Calculated properties

Crystal  Symmetry  Case  Functional  Remark  Result
intermetallic AgAuPdSn  P3m1  -  DFT (r2SCAN)  -  average DOS within approximately ±0.2 eV of the Fermi level 0.314 states/eV per atom; ⟨vF⟩ 7.535 10⁵ m/s
Ga7Al3  C2/m  -  DFT (PBEsol)  -  shortest nearest-neighbor distance 2.804 Å
intermetallic Ti₃Nb₁₃  Amm2  Ti-site Hf (next to 12 Nb and 2 Ti), 1-in-6 replacement  SOGGA  doubtful: it includes the strain energy of another functional's geometry  substitution energy 0.14 eV
intermetallic Pd₄Cu₃Ga₂  P3̄m1  (101̄0) facet, 10.9 Å thin film  DFT (r2SCAN)  -  mean nearest-neighbour (NN) spacing 2.492 Å; z_max − z_min of the slab's atomic positions 9.569 Å; shortest nearest-neighbor distance 2.377 Å